monoclinic pentavanadium octasulfide [C2/m, no. 12], Ta substituting for vanadium (site 2 of 3), 1 in 10 by PBEsol+DMFT -> max. long-lived d moment (PM state) 2.174 μ_B, largest unscreened (instantaneous) d-shell local moment 2.534 μ_B
tetragonal La-In-Al compound La14InAl [P4/mmm, no. 123] by hybrid DFT (HSE06) -> density of states within about 0.4 eV of the Fermi energy 1.069 states/eV per atom
RbNaSe [P4/nmm], (100) surface, 4.8 Å film by PBEsol+D3(BJ) -> calculated minimum direct band gap 1.553 eV
Nb3Ir [Pm-3n], Bi substituting for Ir, 1 in 8 by hybrid DFT (HSE06) -> density of states within about 0.4 eV of the Fermi energy 0.612 states/eV per atom
monoclinic magnesium cadmium zinc oxide (MgCdZnO3) [C2/m, no. 12] by DFT (PBEsol) -> heat of formation -1.68 eV atom⁻¹
rhombohedral Fe-Co-Al compound Fe2Co2Al (0001) surface [R-3m, no. 166], 4.1 Å film by MACE-MPA-0 (machine-learned potential) -> γ_surf 2.57 J m-2
hexagonal scandium nitride (Sc2N) [P63mc, no. 186], (11-20)-oriented surface, 4.8 Å film by DFT (PBEsol) (remark: doubtful: the cells may differ in a second way, such as a distortion that only some of them made, so their differences needn't come from the stated change) -> γ_surf 1.82 J m-2
cubic Ag3AsSe4 [P-43m, no. 215], neutral antisite Ag on the Se sublattice, 32-atom cell by r²SCAN-L -> density of states within about 0.4 eV of the Fermi energy 0.348 states/eV per atom